DFT results

Calculations on a film, in (111) orientation, of IrRh3 (thickness ≈ 11 Å, Co substituted for the outermost Ir) with GGA-PBEsol yield a density of electronic states g(E) within roughly 0.2 eV on either side of the Fermi level of 1.522 states/eV per atom, a spin polarization ratio near the Fermi energy of -10.71 % and a largest atomic spin magnetic moment of 1.986 μ_B.

With r²SCAN, we obtain for Ru2AlSi (P4/mmm) an average volume per atom of 12.7 Å³ per atom.

With r²SCAN, we obtain for Cr substituting for Si in Ni2SiO4 (Fd-3m) (1 in 4) (remark: doubtful) a largest atomic spin magnetic moment of 1.828 μ_B.

Calculations on TaTi6Nb5Al12 (I4mm) with BEEF-vdW (remark: doubtful: it includes the strain energy of another functional's geometry) yield a formation energy from the elements of -0.36 eV atom⁻¹.

Calculations on a N-on-O substitution (site 4 of 5) in ScAlTiO5 (Cmc2_1) (sublattice concentration 1/30) with r²SCAN yield a total magnetization of the cell of 1 μ_B and a largest atomic spin magnetic moment of 0.670 μ_B.

Calculations on Sc2HfZr2Co2 (P1) with GGA-PBEsol yield an average volume per atom of 18.7 Å³ per atom.

With PET-OMAD-S (machine-learned potential), we obtain for Mg2La2Sb2N (I4/mmm) a bulk modulus of 64 GPa.

With HSE06, we obtain for CaCuBi2 (P4/nmm) (remark: doubtful) a density of electronic states g(E) within roughly 0.4 eV on either side of the Fermi level of 0.380 states/eV per atom.

Calculations on La3In2Ga2 (C2/m) with GGA-PBEsol yield a bulk modulus of 55 GPa.

With r²SCAN, we obtain for the (110) surface of Ir2ZnAl (Fm-3m) (slab thickness = 12.7 Å) an average nearest-neighbor distance of 2.566 angstrom, a geometric slab thickness excluding atomic radii of 10.99 angstrom and a separation of the closest pair of atoms of 2.525 angstrom.

With r²SCAN, we obtain for the (10-10) surface of Sc3ZnAl3Si2 (P-62m) (slab thickness = 5.8 Å) an average nearest-neighbor distance of 2.612 angstrom, a geometric slab thickness excluding atomic radii of 4.579 angstrom and a separation of the closest pair of atoms of 2.542 angstrom.

Calculations on HfZrNb3MoN6 (Amm2) with GGA-PBEsol yield a formation energy from the elements of -1.31 eV atom⁻¹.